GaIn5Mg4 (space group P-1, #2) by r2SCAN → bare conduction-electron plasma energy E_p 7.71 eV, lowest principal unscreened plasma frequency 7.02 eV, energy of the lowest plasmon mode 11.66 eV, plasmonic quality factor −ε_1/ε_2 at 633 nm 1.6, solar absorptance α_s (opaque) 13 %, daylight transmission at 10 nm thickness 13 %